DFT results

| Crystal | Symmetry | Functional | Mixing energy relative to CdGaBiTe and CdAlBiTe in the R3m structure [meV per atom] |
|---|---|---|---|
| Bi2GaAlCd2Te2 | Pm | SevenNet-0 (machine-learned potential) | -1.156 |